The added Zn atom (originally bonded to 5 F) carrying 2 Br (the surface has 2 F fewer) on ZnF2(110) with one added ZnF2 unit (1.65 nm² cell) was studied in r²SCAN+rVV10, where its Bader charge of the Zn atom equals 1.25 e, its total Bader charge of the ligands equals -1.00 e, its outward displacement of the Zn atom equals 0.16 Å, its length of the Zn atom's shortest bond to the surface equals 2.08 Å and its number of the Zn atom's remaining bonds to the surface equals 3.